Calculated properties

## InAuPdSn [P3m1]
PBEsol results
energy of formation: -0.4 eV per atom

## ε-Cu<sub>3</sub>Sn [Pmmn]
LDA results
remark: doubtful: it includes the strain energy of another functional's geometry
energy of formation: 0.0 eV per atom
measured: formation enthalpy = -32.8 kJ/mol, or -0.085 eV/atom (orthorhombic Cu3Ti type)